Calculated properties

Within r2SCAN+U, Fe2BP3O12 (P63/m) is found to have a net magnetic moment μ of 0.0 μ_B/atom. Within r2SCAN+U, SrVO3 (P21/m) is found to have a net magnetic moment μ of 0.2 μ_B/atom. Within r2SCAN+U+rVV10, MnSn2Br6 (C2/m) is found to have a net magnetic moment μ of 0.0 μ_B/atom. In3VO6 (R-3) was studied in r2SCAN+U, where its net magnetic moment μ equals 0.2 μ_B/atom. Within r2SCAN+U, CaLaFe2O6 (Pmn21) is found to have a net magnetic moment μ of 0.9 μ_B/atom. AlV4S8 (F-43m) was studied in r²SCAN, where its net magnetic moment μ equals 0.4 μ_B/atom. Pd(AsF6)2 (P-1) was studied in r2SCAN+rVV10, where its net magnetic moment μ equals 0.0 μ_B/atom. Within r2SCAN+rVV10, La6C2N (C2/m) is found to have a net magnetic moment μ of 0.1 μ_B/atom. Magnéli phase V5O9 (P-1) was studied in r²SCAN, where its net magnetic moment μ equals 0.5 μ_B/atom. Within r2SCAN+U, orthorhombic LaFeO3 (Pnma) is found to have a net magnetic moment μ of 0.0 μ_B/atom. When LaFeO3 (Pnma) is measured, the saturation moment per atom is 0.0088 μB (orthorhombic perovskite, single crystal, in a saturating field, weak ferromagnetic moment of canted antiferromagnet). Within r2SCAN+rVV10, Ag2IrCl6 (R-3) is found to have a net magnetic moment μ of 0.1 μ_B/atom. Within r2SCAN+U, FeP3O11 (C2/c) is found to have a net magnetic moment μ of 0.0 μ_B/atom. Within r²SCAN, LaBi3Mn4O12 (Pm) is found to have a net magnetic moment μ of 0.8 μ_B/atom. Within r2SCAN+U, CrTi2O5 (P-1) is found to have a net magnetic moment μ of 0.0 μ_B/atom. Mn2In2O7 (Fd-3m) was studied in r2SCAN+U, where its net magnetic moment μ equals 0.5 μ_B/atom. Ba2LuO4 (I4/mmm) was studied in r²SCAN, where its net magnetic moment μ equals 0.1 μ_B/atom.